| compound | space group | theory | remark | result |
|---|---|---|---|---|
| Cu2InGaTe4 | I-4 | PBEsol | doubtful | mean electronic relative permittivity 10.91; long-wavelength refractive index (mean over directions) 3.304 |
| MgCd2F6 | P-31m, #162 | PBEsol | - | mean electronic relative permittivity 2.519; long-wavelength refractive index (mean over directions) 1.587; birefringence (extraordinary less ordinary index) -0.064 |
| ZnGa2HfN4 | I-42m, #121 | LDA | - | mean electronic relative permittivity 6.439; long-wavelength refractive index (mean over directions) 2.537; birefringence (extraordinary less ordinary index) 0.057 |
| Na2CdSnSe2S2 | C2, #5 | r2SCAN | - | mean electronic relative permittivity 4.495; long-wavelength refractive index (mean over directions) 2.120 |